{"compound": "Cr2MnSb3", "space_group": "P-3m1", "system": "(0001) plane strained biaxially by +0.5%", "method": "SevenNet-l3i5 (machine-learned potential)", "strain energy per atom [meV atom⁻¹]": 0.298, "avg. in-plane stress (+ = tension) [GPa]": 0.495}
{"compound": "TiSn2S3Se3", "space_group": "P3m1", "system": "-0.75% biaxial strain in the (0001) plane", "method": "PBE+D3(BJ)", "strain energy per atom [meV atom⁻¹]": 1.208, "avg. in-plane stress (+ = tension) [GPa]": -1.089}